{"compound": "MgF2(110)/GaO2H(100) heterointerface, fit 2", "method": "r²SCAN+rVV10 with HSE06 band edges", "hole barrier from MgF2 into GaO2H [eV]": -0.889, "electron barrier from GaO2H into MgF2 [eV]": 3.22}
{"compound": "Pm-3m BaSnO3(100) on Fm-3m LaP(100)", "method": "r²SCAN+rVV10 with HSE06 band edges", "hole barrier from BaSnO3 into LaP [eV]": -3.00, "electron barrier from LaP into BaSnO3 [eV]": -0.494}
{"compound": "F-43m GaP(110) on F-43m GaN(110)", "method": "r²SCAN+rVV10 with HSE06 band edges", "hole barrier from GaP into GaN [eV]": 1.29, "electron barrier from GaN into GaP [eV]": 0.502}
{"compound": "MgO(100)/CdTe(100) heterointerface", "method": "r²SCAN+rVV10 with HSE06 band edges", "hole barrier from MgO into CdTe [eV]": -2.10, "electron barrier from CdTe into MgO [eV]": 3.30}
{"compound": "BaO(100)/Bi2SiO5(110) heterointerface, fit 2", "method": "r²SCAN+rVV10 with HSE06 band edges", "hole barrier from BaO into Bi2SiO5 [eV]": 1.30, "electron barrier from Bi2SiO5 into BaO [eV]": 0.786}
{"compound": "Ba2ZrO4(110)/CdZnTe2(100) [zincblende (110)] heterointerface", "method": "r²SCAN+rVV10 with HSE06 band edges", "hole barrier from Ba2ZrO4 into CdZnTe2 [eV]": -1.91, "electron barrier from CdZnTe2 into Ba2ZrO4 [eV]": 1.17}
{"compound": "Tm2O2S(01-11)/CaGeN2(100) heterointerface", "method": "r²SCAN+rVV10 with HSE06 band edges", "remark": "4f levels left out", "hole barrier from Tm2O2S into CaGeN2 [eV]": -0.350, "electron barrier from CaGeN2 into Tm2O2S [eV]": -0.227}
{"compound": "P63mc CdSe(10-10) on I41/a BaWO4(101)", "method": "r²SCAN+rVV10 with HSE06 band edges", "hole barrier from CdSe into BaWO4 [eV]": 2.19, "electron barrier from BaWO4 into CdSe [eV]": -2.57}
{"compound": "GaF3(01-12)/Zr3GeO8(001) heterointerface", "method": "r²SCAN+rVV10 with HSE06 band edges", "hole barrier from GaF3 into Zr3GeO8 [eV]": -2.62, "electron barrier from Zr3GeO8 into GaF3 [eV]": -0.572}
{"compound": "HfSe2(0001)/hexagonal ZnS(0001)A heterointerface", "method": "r²SCAN+rVV10 with HSE06 band edges", "hole barrier from HfSe2 into ZnS [eV]": 0.858, "electron barrier from ZnS into HfSe2 [eV]": -1.58}
{"compound": "MgF2(100)/Ag2SiO3(011) heterointerface", "method": "r²SCAN+rVV10 with HSE06 band edges", "hole barrier from MgF2 into Ag2SiO3 [eV]": -3.18, "electron barrier from Ag2SiO3 into MgF2 [eV]": 4.44}
{"compound": "P-3m1 HfS2(0001) on C2221 Y3TaO7(110)", "method": "r²SCAN+rVV10 with HSE06 band edges", "hole barrier from HfS2 into Y3TaO7 [eV]": 1.53, "electron barrier from Y3TaO7 into HfS2 [eV]": -1.69}
{"compound": "CaMg2Bi2(0001)/ZrOS(100) heterointerface", "method": "r²SCAN+rVV10 with HSE06 band edges", "hole barrier from CaMg2Bi2 into ZrOS [eV]": 3.07, "electron barrier from ZrOS into CaMg2Bi2 [eV]": 0.159}
{"compound": "GaSb(110)/CaMg2N2(0001) heterointerface", "method": "r²SCAN+rVV10 with HSE06 band edges", "hole barrier from GaSb into CaMg2N2 [eV]": 0.287, "electron barrier from CaMg2N2 into GaSb [eV]": -2.41}
{"compound": "MgO(100)/AlSb(110) heterointerface", "method": "r²SCAN+rVV10 with HSE06 band edges", "hole barrier from MgO into AlSb [eV]": -3.38, "electron barrier from AlSb into MgO [eV]": 1.76}
{"compound": "MgTiO3(0001)/hexagonal MoS2(0001) heterointerface", "method": "r²SCAN+rVV10 with HSE06 band edges", "hole barrier from MgTiO3 into MoS2 [eV]": -0.177, "electron barrier from MoS2 into MgTiO3 [eV]": 3.64}